Computed values

compound & symmetry & case & method & theoretical min. direct gap [eV] \\
\hline
Ga2Al3P2Bi3 & R3m & on the lattice of Ga2Al3P2Sb3 & HSE06 & 0.272 \\